Measurements on SnO2 (P42/mnm) find an electronic permittivity of 4.1 (approximate value) and a refractive index of 2 (mean index). When cassiterite (SnO2) is calculated with r²SCAN, the wavenumber of the lowest-lying optical phonon at the Brillouin zone centre (negative if imaginary) is 117.8 1/cm, the average high-frequency dielectric constant is 4.116 and the directionally averaged long-wavelength refractive index is 2.029.